Simulation summary

α-cristobalite GeO2 (space group P41212), (001) surface, 7.2 Å film by DFT (PBEsol) => E_surf 1.54 J m⁻²
(001) ε-FeSi-type nickel monosilicide surface, 9.0-Å-thick slab by WC (remark: doubtful: it includes the strain energy of another functional's geometry) => E_surf 1.08 J m⁻²
VTaBe2B2 (space group No. 187), point defect W_V, substitution level 1/4 by DFT (PBEsol) => density of states N(E) averaged over approximately E_F ± 0.4 eV 0.177 states/eV per atom
PbSnAl2Y4Si4 (space group No. 2) by PW91 => density of states N(E) averaged over approximately E_F ± 0.4 eV 0.414 states/eV per atom
YNbO4 (yttrium niobate) (space group No. 13) by SevenNet-l3i5 (machine-learned potential) => VRH shear modulus G 59.13 GPa, Hill-averaged Young's modulus 155.5 GPa, Voigt-Reuss-Hill Poisson ratio ν_VRH 0.315, isotropic aggregate V_P 6.383 km/s, shear sound speed (polycrystalline) 3.319 km/s, Θ_D (elastic) 474.3 K
(11-20) GeSiCSn surface (space group No. 160), 3.8-Å-thick slab by r2SCAN meta-GGA => valence band maximum below the vacuum level 5.10 eV
BiSbTe2Se (space group No. 160), two-dimensional structure, 3-layer stack by PBE+D3(BJ) => cleavage energy 0.51 J m⁻²
(010) Al4TaTi surface (space group No. 38), 7.9-Å-thick slab by r2SCAN+SOC => electron work function 4.37 eV